MACE-MPA-0+D3(BJ) (machine-learned potential) gives HfSeTe [P2/m, monoclinic] (ε_[100] = +1.2%, uniaxial) an E(ε) − E(0) of 0.409 meV atom⁻¹ and a uniaxial tensile stress (negative in compression) of 0.394 GPa.